Computed values

Formula; Symmetry; System; Method; Result
Ge5S5SnTe; P3m1, trigonal; -3.6% biaxial strain in the (0001) plane, other dimensions held; rVV10; "energy difference ΔE with respect to the unstrained lattice 18.05 meV atom⁻¹; half-trace of the in-plane stress tensor (compression negative) -2.716 GPa"
Pb4SSe2Te; P2/m, monoclinic; -0.8% biaxial strain in the (001) plane; GFN1-xTB (tight binding); "energy difference ΔE with respect to the unstrained lattice 0.857 meV atom⁻¹; half-trace of the in-plane stress tensor (compression negative) -0.670 GPa"
S2Sn; R-3m, rhombohedral; -0.8% biaxial strain in the (0001) plane; r2SCAN+D3(BJ); "energy difference ΔE with respect to the unstrained lattice 1.521 meV atom⁻¹; half-trace of the in-plane stress tensor (compression negative) -1.345 GPa"
body-centered cubic Mo; -; +3% uniaxial strain along [001]; EAM (force field); "energy difference ΔE with respect to the unstrained lattice 15.21 meV atom⁻¹; uniaxial stress (tension positive) 10.12 GPa"
scheelite-type CaMoO4; I41/a, tetragonal; -1% uniaxial strain along [001]; LDA; "energy difference ΔE with respect to the unstrained lattice 0.470 meV atom⁻¹; uniaxial stress (tension positive) -1.244 GPa"
half-Heusler CoSbTi; -; -3% uniaxial strain along [110]; PET-OMAD-S (machine-learned potential); "energy difference ΔE with respect to the unstrained lattice 8.487 meV atom⁻¹; uniaxial stress (tension positive) -5.510 GPa"
3R-GaSe; -; +1.6% uniaxial strain along [11-20]; r2SCAN+D3(BJ); "energy difference ΔE with respect to the unstrained lattice 1.792 meV atom⁻¹; uniaxial stress (tension positive) 1.441 GPa"
Ge2O7Y2; C2/m, monoclinic; -1% biaxial strain in the (001) plane; PBEsol+SOC; "energy difference ΔE with respect to the unstrained lattice 1.533 meV atom⁻¹; half-trace of the in-plane stress tensor (compression negative) -1.769 GPa"
Ba2Mn2O8Sr; R-3m, rhombohedral; -0.75% biaxial strain in the (0001) plane; MACE-MPA-0 (machine-learned potential); "energy difference ΔE with respect to the unstrained lattice 0.589 meV atom⁻¹; half-trace of the in-plane stress tensor (compression negative) -0.831 GPa"
GeI2Sr4Te; P2/m, monoclinic; +3% uniaxial strain along [100]; PET-OMAD-S (machine-learned potential); "energy difference ΔE with respect to the unstrained lattice 3.445 meV atom⁻¹; uniaxial stress (tension positive) 0.983 GPa"
Sb2Se2Te; R-3m, rhombohedral; -2% uniaxial strain along [11-20]; r2SCAN+D3(BJ); "energy difference ΔE with respect to the unstrained lattice 2.373 meV atom⁻¹; uniaxial stress (tension positive) -1.330 GPa"
ScTaO4; C2/c; -1.2% biaxial strain in the (001) plane; PBEsol; "energy difference ΔE with respect to the unstrained lattice 2.511 meV atom⁻¹; half-trace of the in-plane stress tensor (compression negative) -3.141 GPa"